First-principles data

crystal & space group & case & functional & result \\
\hline
ordered Ga0.5Al0.5Sb & R3m, #160 & - & HSE06+D3 & calculated electronic band gap 1.21 eV \\
Ag2ZnTiSe4 & I-42m, #121 & - & HSE & calculated electronic band gap 1.36 eV \\
HfZnGa2 & I4/mmm, #139 & (116) surface & GGA-PBEsol & surface energy γ 1.55 J m-2 \\
Fe8Co3Ni & P4/mmm, #123 & - & r²SCAN & magnetization M 2.39 μB per atom \\